DFT results

SrBi(CO3)2 (C2/c) by DFT (r2SCAN) => C_abs/V of a small sphere in water (400–700 nm) 20 μm²/μm³, C_abs/V of a small sphere in water (700–1350 nm) 3.8 μm²/μm³
La2PdPt4Sn3 (P-4m2) by DFT (r2SCAN) => C_abs/V of a small sphere in water (400–700 nm) 22 μm²/μm³, C_abs/V of a small sphere in water (700–1350 nm) 7.1 μm²/μm³